low-cristobalite SiO2 (101) facet terminated by single silanols at 4.9/nm², C atom (bonded to 3 H and C; one of 3 alike) of intact adsorbed Al(OEt)3, coverage 0.61 per nm² / PBEsol ΔSCF on r2SCAN+rVV10 geometries (remark: its lab check passed, but had no case like this) / E_B(C 1s) (adsorbate-free surface E_vac = 0, calibrated to one experimental line) 290.06 eV
clean monoclinic HfO2(-111) surface, C atom (bonded to 3 H and Si; one of 3 alike) of intact adsorbed SiMe3(OMe), coverage 0.76 per nm² / PBEsol ΔSCF on r2SCAN+rVV10 geometries (remark: its lab check passed, but had no case like this) / E_B(C 1s) (adsorbate-free surface E_vac = 0, calibrated to one experimental line) 290.19 eV
bare zinc-blende ZnS(110), C atom (bonded to 3 H and Si; one of 3 alike) of intact adsorbed SiMe3(NMe2), coverage 0.82 per nm² / PBEsol ΔSCF on r2SCAN+rVV10 geometries (remark: its lab check passed, but had no case like this) / E_B(C 1s) (adsorbate-free surface E_vac = 0, calibrated to one experimental line) 289.78 eV
bare Al(111), C atom (bonded to H, 2 C and Hf; one of 5 alike) of intact adsorbed HfCp(NMe2)3, coverage 0.91 per nm² / r2SCAN ΔSCF on r2SCAN+rVV10 geometries (remark: its lab check passed, but had no case like this; the hole is probably overscreened in this small cell; a charge-transfer final state, so the main line may lie higher) / BE(C 1s) relative to the Fermi edge with single-line experimental calibration 285.73 eV
Ir(111), with a quarter layer of O in fcc hollows (2×2), C atom (bonded to O and Co, and to 3 Ir of the surface) of intact adsorbed Co(CO)3(NO), coverage 0.98 per nm² / PBEsol ΔSCF on r2SCAN+rVV10 geometries (remark: its lab check passed, but had no case like this; partly dissociated, with a bond stretched by over 18%; at best metastable, as a reacted form is lower) / BE(C 1s) relative to the Fermi edge with single-line experimental calibration 285.42 eV
clean TiN(100), C atom (in C4H12NSi; bonded to 3 H and C; one of 2 alike) of the adsorbed product of the step SiH2(NEt2)2 → SiH2(NEt2)* + NEt2*, coverage 0.86 per nm² / RPBE ΔSCF on r2SCAN+rVV10 geometries (remark: its lab check passed, but had no case like this; the program warned about the relaxation's electronic state; the product may have lower forms; the hole is probably overscreened in this small cell) / BE(C 1s) relative to the Fermi edge with single-line experimental calibration 286.15 eV
bare Cu(111) surface, C atom (in C8H13Pt; bonded to 3 C and Pt) of the adsorbed product of the step Pt(MeCp)Me3 → Pt(MeCp)Me2* + Me*, coverage 1.14 per nm² / RPBE ΔSCF on r2SCAN+rVV10 geometries (remark: its lab check passed, but had no case like this; the product may have lower forms) / BE(C 1s) relative to the Fermi edge with single-line experimental calibration 284.96 eV
clean (0001) surface of β-Si3N4, C atom (bonded to H, O and 2 C) of intact adsorbed AlMe2(OiPr), coverage 0.67 per nm² / r2SCAN ΔSCF on r2SCAN+rVV10 geometries (remark: its lab check passed, but had no case like this; the surface is metastable, as it has a lower form; at best metastable, as a reacted form is lower) / E_B(C 1s) (adsorbate-free surface E_vac = 0, calibrated to one experimental line) 292.79 eV
Si(100)-(2×1), with one OH and one H on each dimer, and every OH on the same side of the row, C atom (in a molecule with no bond to the surface; bonded to H and 2 C; one of 5 alike) of intact adsorbed benzaldehyde, coverage 0.85 per nm² / r2SCAN ΔSCF on r2SCAN+rVV10 geometries (remark: its lab check passed, but had no case like this; the surface is metastable, as it has a lower form; at best metastable, as a reacted form is lower; less sure, as electrons probably drifted into a level that the hole pulls down) / E_B(C 1s) (adsorbate-free surface E_vac = 0, calibrated to one experimental line) 290.02 eV
Mo(110), with half a layer of O in threefold hollows (2×1), C atom (in C12H10Co2O6; bonded to O and Co; one of 5 alike) of reacted dicobalt hexacarbonyl tert-butylacetylene (rearranged), coverage 0.55 per nm² / RPBE ΔSCF on r2SCAN+rVV10 geometries (remark: its lab check passed, but had no case like this; other products may be lower) / BE(C 1s) relative to the Fermi edge with single-line experimental calibration 286.51 eV
bare Pt(111) surface, C atom (bonded to 3 H and N; one of 8 alike) of intact adsorbed Hf(NMe2)4, coverage 0.94 per nm² / RPBE ΔSCF on r2SCAN+rVV10 geometries (remark: its lab check passed, but had no case like this) / BE(C 1s) relative to the Fermi edge with single-line experimental calibration 284.60 eV
bare Ti(0001) surface, C atom (in C4MoO4; bonded to O and Mo) of reacted Mo(CO)6 (split into C4MoO4 (on Ti), C (on Ti), O (on Ti) and CO (on Ti)), coverage 0.84 per nm² / r2SCAN ΔSCF on r2SCAN+rVV10 geometries (remark: its lab check passed, but had no case like this; other products may be lower) / BE(C 1s) relative to the Fermi edge with single-line experimental calibration 285.46 eV
hydroxylated anatase TiO2(001), with 4.7 terminal OH per nm², C atom (in C11H19O2Ti; bonded to 3 C and Ti; one of 5 alike) of the adsorbed product of the step O-Ti(C5Me5)(OMe)2* + H2O → O-Ti(C5Me5)(OH)(OMe)* + MeOH (earlier: Ti(C5Me5)(OMe)3 binds at O-H and loses OMe as MeOH), coverage 0.78 per nm² / PBEsol ΔSCF on r2SCAN+rVV10 geometries (remark: its lab check passed, but had no case like this; the real surface's full reconstruction is left out; the product may have lower forms) / E_B(C 1s) (adsorbate-free surface E_vac = 0, calibrated to one experimental line) 290.40 eV
bare Rh(111) surface, C atom (in C2H6N; bonded to 3 H and N; one of 2 alike) of the adsorbed product of the step SiMe3(NMe2) → SiMe3* + NMe2*, coverage 1.01 per nm² / PBEsol ΔSCF on r2SCAN+rVV10 geometries (remark: its lab check passed, but had no case like this; the product may have lower forms) / BE(C 1s) relative to the Fermi edge with single-line experimental calibration 284.97 eV
hydroxylated w-ZnO(0001) with a bridging OH coverage of 5.6 nm⁻², C atom (in C4H12InN2; bonded to 3 H and N; C-N 1.44 Å; one of 2 alike) of the adsorbed product of the step O-H* + In(NMe2)3 → O-In(NMe2)2* + HNMe2, coverage 0.92 per nm² / PBEsol ΔSCF on r2SCAN+rVV10 geometries (remark: its lab check passed, but had no case like this; the slab has an unscreened polarization field; the slab's own field lowers the top's lines by roughly 0.2 eV against the substrate's; the product may have lower forms) / E_B(C 1s) (adsorbate-free surface E_vac = 0, calibrated to one experimental line) 288.54 eV
clean monoclinic ZrO2(-111) surface, C atom (bonded to 2 H, C and Al, and to Zr of the surface) of intact adsorbed AlEt3, coverage 0.75 per nm² / HSE06 ΔSCF on r2SCAN+rVV10 geometries (remark: its lab check passed, but had no case like this) / E_B(C 1s) (adsorbate-free surface E_vac = 0, calibrated to one experimental line) 288.64 eV